Calculated properties

CsK2Sb in Fm-3m
functional: AM05
atomic volume: 40.6 Å3/atom

CsRbH2S2 in Pm
functional: r²SCAN
atomic volume: 29.1 Å3/atom

ScHfTi2N4 in P2/m
functional: MS0
atomic volume: 10.5 Å3/atom

TlCu2InCl6 in R-3
functional: r²SCAN
atomic volume: 27.7 Å3/atom